First-principles data

HSE06 hybrid DFT gives the C-N pair ($\mathrm{C_{Ge}}$–$\mathrm{N_{Ge}}$) in diamond-cubic germanium (at the measured lattice, charge -2, spin 1/2, about C1 symmetry, nucleus: Ge with 3 Ge at 2.49 to 2.54 Å, 3.22 Å from the atom with the most spin) (remark: probably depends on the cell's size; rough, as it's sensitive to the k-mesh; the isotropic part lacks core polarization) a principal ⁷³Ge hyperfine value (smallest in size) of -139 MHz, a principal ⁷³Ge hyperfine value (middle in size) of -141 MHz and a principal ⁷³Ge hyperfine value (largest in size) of -156 MHz.